Calculated properties

Calculations on a C atom (in C6H17HfN2O; bonded to 2 H, N and C; one of 2 alike) of the adsorbed product of the step O-Hf(NEtMe)3* + H2O → O-Hf(NEtMe)2(OH)* + HNEtMe (earlier: Hf(NEtMe)4 binds at O-H and loses NEtMe as HNEtMe) on hydroxylated monoclinic ZrO2(001), with 7.5 bridging OH per nm² (coverage 0.93 per nm²) with PBEsol ΔSCF on r2SCAN+rVV10 geometries (remark: not checked against measurements; the product may have lower forms) yield a C 1s binding energy shift relative to C bonded to 2 H, N and C in gas-phase Hf(NEtMe)4 of -0.62 eV.
With PBEsol on HSE06 geometries, we obtain for the (O_{i}–Mg_{Si}) defect complex in 4H-carborundum (4H polytype, charge -1, spin 1/2, on the quasi-cubic site of Si, about Cs symmetry, nucleus: Si with 1 O at 1.63 Å and 3 C at 1.84 to 1.85 Å, 2.63 Å from the atom with the most spin) a spin density integrated over the atom's Voronoi cell of 0.015 electrons.
With DD-PBE0 on HSE06 geometries, we obtain for the (Cr_{i}–Au_{Si}) defect complex in diamond cubic elemental silicon in Fd-3m (charge -1, spin 2, about Cs symmetry, nucleus: Si with 4 Si at 2.32 to 2.36 Å, 4.83 Å from the atom with the most spin) (remark: sensitive to the k-mesh) a spin density integrated over the atom's Voronoi cell of 0.032 electrons.
With HSE06-D3(BJ)//r2SCAN+rVV10 with a CCSD(T) cluster correction, we obtain for the etch step (*O)3Si(OCH3) + HF(g) + HF(g) → (*O)3SiF + CH3OH(g) + HF(g) (HF replacing OCH3, with a second HF as the proton's relay) on α-cristobalite SiO2(101) with 4.9 OCH3 per nm² (1.63 nm² cell) (remark: r2SCAN+rVV10 missed its lab check on barriers) an activation energy E_a with respect to the adsorbed reactant state of 1.12 eV, a transition-state energy minus the sum of the isolated reactant energies of 0.27 eV, a reverse barrier from the adsorbed products of 1.54 eV and a largest forward energy span between any two states of the reaction profile, including desorption of 1.12 eV.
Calculations on a surface As atom (bonded to 3 Ga, and to Si of the adsorbate; 0.4 Å below the adsorbate-free surface's top heavy atom) beside reacted SiHCl3 (split into Cl2HSi (on As) and Cl (on Ga)) on clean GaAs(110) (θ = 0.74 nm⁻²) with PBEsol ΔSCF on r2SCAN+rVV10 geometries (remark: its lab check passed, but had no case like this; its calibration, in a metal, may not carry over; other products may be lower) yield an E_B(As 3d5/2) (adsorbate-free surface E_vac = 0, calibrated to one experimental line) of 46.22 eV.
With RPBE//rev-vdW-DF2, we obtain for adsorbed CH3OH on Ru(0001) bearing 1.3 preadsorbed 2,4-dimethylpentadienyl (dmpd) groups per nm² (1.59 nm² cell, dmpd: 2,4-dimethylpentadienyl) (remark: the same calculation in rev-vdW-DF2 missed its lab check on clean surfaces; the clean surface's cell may differ in width) an adsorption energy relative to that on the clean surface (positive = destabilized) of 0.18 eV.
Calculations on a Cl atom (in Cl3Ti; bonded to Ti; accepting an H bond from O; Cl-Ti 2.29 Å; one of 2 alike) of the adsorbed product of the step O-H* + TiCl4 → O-TiCl3* + HCl on hydroxylated MgO(111), with 13.1 bridging OH per nm² (coverage 1.09 per nm²) with PBEsol ΔSCF on r2SCAN+rVV10 geometries (remark: not checked against measurements; the product may have lower forms) yield a Cl 2p3/2 core-electron binding energy shift (ΔCEBE) relative to Cl bound to Ti in an isolated TiCl4 molecule of -4.92 eV.
Calculations on C transport along the Σ9 (221) symmetric [1-10]-tilt grain boundary in face-centered cubic Ag with DFT (PBEsol) (remark: the same calculation in r2SCAN missed its lab check) yield a ΔE for moving the solute from its most stable bulk Ag site to the segregation site (negative = downhill) of -0.41 eV.
With optB88-vdW on rev-vdW-DF2 geometries, we obtain for an ordered monolayer of the carboxylic acid C19H38O2 (R-COOH → RCOO* + H*, R = octadecyl, H* on a surface anion) on bare tetragonal SrTiO3(001), TiO2-ended (4.95 molecules per nm², 3 per cell) (remark: not checked against measurements) an energy change per molecule on reaction of the gas with the uncoated surface (negative if energy is released) of -3.95 eV.
Calculations on the first intermediate (INT1) of the F⁻-induced Si-Si bond cleavage in Si(SiH3)(OH)2-SiH3 (silicon cluster model) in water (6 further explicit waters, etchant at 1 mol/L, associative path; at this point: adduct) with B3LYP-D4/C-PCM yield a Si(central)–Si(leaving) bond length of 2.428 Å, a Si–F distance to the incoming group of 1.824 Å and a bond angle between the newly attached and departing groups of 178 degrees.
With HSE06 on r2SCAN geometries, we obtain for a Zn atom (bonded to 4 O and 1 H; to 5 O without the defect; 2.19 Å from the defect) at interstitial H (charge -1; as H on metal; nearest metals Zn at 1.6 Å, In at 1.9 Å, Zn at 2.2 Å, Zn at 3.1 Å and In at 3.2 Å) in amorphous indium-zinc oxide (1:5 In:Zn) (remark: such values missed their lab check; a learned potential made the glass; usually not the lowest form at this charge; includes a lasting rearrangement of the glass) a ⁶⁷Zn NMR quadrupolar coupling parameter C_Q of -20.6 MHz.
With DFT (r2SCAN), we obtain for an O atom (bonded to 2 In and 2 Zn; to 2 In and 1 Zn without the defect; 2.65 Å from the defect) at interstitial H (charge -1; as H on metal; nearest metals In at 1.9 Å, Zn at 2.0 Å, In at 2.2 Å, In at 3.0 Å and In at 3.4 Å) in amorphous indium-zinc oxide (1:1 In:Zn) (remark: not checked against measurements; a learned potential made the glass; usually not the lowest form at this charge; includes a lasting rearrangement of the glass; without the cell's charged background, about 0.2 eV higher per unit of positive charge; with the core hole its sign may differ) an O 1s BE shift (initial state only) vs. mean O BE of the defect-free film of -0.08 eV and an initial-state contribution to the O 1s binding energy shift, referenced to the same atom with no defect present of -0.08 eV.
Calculations on Li-doped ZnTe (F-43m, 2.8×10²⁰ cm⁻³, 1.56% of Zn sites substituted) (periodically repeated neutral impurity, at the pure host's r2SCAN+rVV10 lattice constants, SOC not included) with LAK on r2SCAN geometries (remark: not checked against measurements) yield a VBM energy of the doped crystal relative to the pristine VBM, after alignment at the host cores of 0.031 eV, a valence-band-edge spectral weight after doping of 98 %, a percentage contribution of lithium to the valence band maximum (VBM) of 0.2 %, a conduction-band shift ΔE_c relative to the undoped crystal, aligned at the host cores of 0.031 eV, an unfolded weight at the conduction band edge E_c of 97 % and a lithium character of the conduction band edge of 0.0 %.
Calculations on an O atom (neighbours Ga at 1.87 Å (which has 4 O), Ga at 1.93 Å (3 O), Zn at 2.10 Å (4 O); 2.94 Å from the defect) at an O vacancy (charge 0; the missing O was bonded to 2 Ga and 1 Zn; nearest metals Ga at 1.2 Å, Ga at 1.6 Å, Zn at 2.1 Å, Zn at 2.8 Å and Ga at 3.2 Å) in amorphous gallium-zinc oxide (1:1 Ga:Zn) with HSE06 ΔSCF on r2SCAN geometries (remark: not checked against measurements; a learned potential made the glass) yield a ΔBE(O 1s) relative to the O mean in the defect-free film of 0.02 eV.
Calculations on the (N_{i}–Ti_{Hf}) defect complex in monoclinic hafnium(IV) oxide (charge 0, spin 1/2, about C1 symmetry, nucleus: O with 3 Hf at 2.05 to 2.09 Å, 3.17 Å from the atom with the most spin) with hybrid DFT (HSE06) (remark: this charge is never the stable one) yield a principal component of A(¹⁷O) with the smallest absolute value of -3.55 MHz, an intermediate-magnitude principal value of the ¹⁷O hyperfine tensor of -3.83 MHz, an oxygen-17 hyperfine interaction tensor eigenvalue farthest from zero of -17.4 MHz and a core-polarisation term of the isotropic ¹⁷O HFCC of 3.62 MHz.
Calculations on a TiO2/ZrO2 superlattice (rutile phase, (100) stacking) (bilayer period of 7 + 1 cation planes, mechanically free, symmetry P2) with r2SCAN+rVV10 (remark: not checked against measurements; the rutile cell can't hold a distortion that may lower it) yield a fractional contribution of oxygen to the valence band edge of 0.98 and a Ti weight at the conduction band minimum (CBM) of 0.95.